Simulation summary

gas-phase reaction YFCl2 → YCl2 + F / a collision-limit estimate on r2SCAN-D4//PBE0-D3(BJ) (remark: not checked against measurements) / log10 of an upper bound on the high-pressure rate constant in s⁻¹ at 200 °C: -55.9 / log10 of an upper bound on the high-pressure rate constant in s⁻¹ at 300 °C: -43.2 / log10 of an upper bound on the high-pressure rate constant in s⁻¹ at 400 °C: -34.3
gas-phase reaction SeCl(NiPr2) → SeCl + NiPr2 / a collision-limit estimate on PBE0-D3(BJ) (remark: not checked against measurements) / log10 of an upper bound on the high-pressure rate constant in s⁻¹ at 200 °C: -5.7 / log10 of an upper bound on the high-pressure rate constant in s⁻¹ at 300 °C: -1.4 / log10 of an upper bound on the high-pressure rate constant in s⁻¹ at 400 °C: 1.6
gas-phase reaction P(NH2)3 → P(NH2)2 + NH2 / a collision-limit estimate on CCSD(T)//PBE0-D3(BJ) (remark: not checked against measurements) / log10 of an upper bound on the high-pressure rate constant in s⁻¹ at 200 °C: -18.8 / log10 of an upper bound on the high-pressure rate constant in s⁻¹ at 300 °C: -12.3 / log10 of an upper bound on the high-pressure rate constant in s⁻¹ at 400 °C: -7.7
gas-phase reaction Pt(iPr-fmd)2 → Pt(iPr-fmd) + iPr-fmd, iPr-fmd: N,N'-diisopropylformamidinato / a collision-limit estimate on r2SCAN-D4//PBE0-D3(BJ) (remark: not checked against measurements) / log10 of an upper bound on the high-pressure rate constant in s⁻¹ at 200 °C: -25.7 / log10 of an upper bound on the high-pressure rate constant in s⁻¹ at 300 °C: -17.3 / log10 of an upper bound on the high-pressure rate constant in s⁻¹ at 400 °C: -11.5
gas-phase reaction MgBr → Mg + Br / a collision-limit estimate on ωB97M-V//PBE0-D3(BJ) (remark: not checked against measurements) / log10 of an upper bound on the high-pressure rate constant in s⁻¹ at 200 °C: -11.7 / log10 of an upper bound on the high-pressure rate constant in s⁻¹ at 300 °C: -7.2 / log10 of an upper bound on the high-pressure rate constant in s⁻¹ at 400 °C: -4.1
the gas-phase reaction TaF → Ta + F / a collision-limit estimate on r2SCAN-D4//PBE0-D3(BJ) (remark: not checked against measurements; spin-orbit coupling is treated only roughly; the program warned about an electronic state) / log10 of an upper bound on the high-pressure rate constant in s⁻¹ at 200 °C: -46.7 / log10 of an upper bound on the high-pressure rate constant in s⁻¹ at 300 °C: -35.9 / log10 of an upper bound on the high-pressure rate constant in s⁻¹ at 400 °C: -28.3
gas-phase reaction CrO2(OH)2 → CrO2(OH) + OH / a collision-limit estimate on ωB97M(2)//PBE0-D3(BJ) (remark: not checked against measurements) / log10 of an upper bound on the high-pressure rate constant in s⁻¹ at 200 °C: -23.0 / log10 of an upper bound on the high-pressure rate constant in s⁻¹ at 300 °C: -15.7 / log10 of an upper bound on the high-pressure rate constant in s⁻¹ at 400 °C: -10.6
gas-phase reaction GeMe3(CH2Ph) → GeMe3 + CH2Ph / a collision-limit estimate on CCSD(T)//PBE0-D3(BJ) (remark: not checked against measurements) / log10 of an upper bound on the high-pressure rate constant in s⁻¹ at 200 °C: -13.0 / log10 of an upper bound on the high-pressure rate constant in s⁻¹ at 300 °C: -7.3 / log10 of an upper bound on the high-pressure rate constant in s⁻¹ at 400 °C: -3.3
gas-phase reaction AsMe2(OtBu) → AsMe2 + OtBu / a collision-limit estimate on ωB97M(2)//PBE0-D3(BJ) (remark: not checked against measurements) / log10 of an upper bound on the high-pressure rate constant in s⁻¹ at 200 °C: -15.3 / log10 of an upper bound on the high-pressure rate constant in s⁻¹ at 300 °C: -9.3 / log10 of an upper bound on the high-pressure rate constant in s⁻¹ at 400 °C: -5.0
gas-phase reaction MnCp(CO)2(PH3) → MnCp(CO)(PH3) + CO / a collision-limit estimate on PBE0-D3(BJ) (remark: not checked against measurements) / log10 of an upper bound on the high-pressure rate constant in s⁻¹ at 200 °C: -2.0 / log10 of an upper bound on the high-pressure rate constant in s⁻¹ at 300 °C: 1.6 / log10 of an upper bound on the high-pressure rate constant in s⁻¹ at 400 °C: 4.2
gas-phase reaction NbF4(NCO) → NbF4 + NCO / a collision-limit estimate on ωB97M-V//PBE0-D3(BJ) (remark: not checked against measurements) / log10 of an upper bound on the high-pressure rate constant in s⁻¹ at 200 °C: -21.3 / log10 of an upper bound on the high-pressure rate constant in s⁻¹ at 300 °C: -14.3 / log10 of an upper bound on the high-pressure rate constant in s⁻¹ at 400 °C: -9.3
gas-phase reaction Zr(NMe2)3(SH) → Zr(NMe2)3 + SH / a collision-limit estimate on CCSD(T)//PBE0-D3(BJ) (remark: not checked against measurements) / log10 of an upper bound on the high-pressure rate constant in s⁻¹ at 200 °C: -26.9 / log10 of an upper bound on the high-pressure rate constant in s⁻¹ at 300 °C: -19.2 / log10 of an upper bound on the high-pressure rate constant in s⁻¹ at 400 °C: -13.8